DFT results

RbNaS in P4/nmm, #129, +1% uniaxial strain along [001]
functional: GW (G₀W₀@PBE)
calculated Eg^dir: 4.136 eV

Ba2SeTe in P4/mmm, #123
functional: HSE06
calculated Eg^dir: 2.505 eV

AgAlSnS4 in I-4, #82, -0.8% biaxial strain in the (001) plane
functional: HSE06
calculated Eg^dir: 2.882 eV

SiH3I in Pmn21
functional: HSE12s
calculated Eg^dir: 4.806 eV

orthorhombic SiSe2, at 0.5 GPa
functional: HSE06+D3(BJ)
calculated Eg^dir: 2.860 eV

GeIBr2 in C2/m, at 8 GPa
functional: RS-DDH
calculated Eg^dir: 3.108 eV

Pb5S4Te in P3m1, #156
functional: LDA
calculated Eg^dir: 0.735 eV

K2AgIrCl6 in P-3m1, #164, +1% uniaxial strain along [1-100]
functional: Hartree-Fock
calculated Eg^dir: 11.69 eV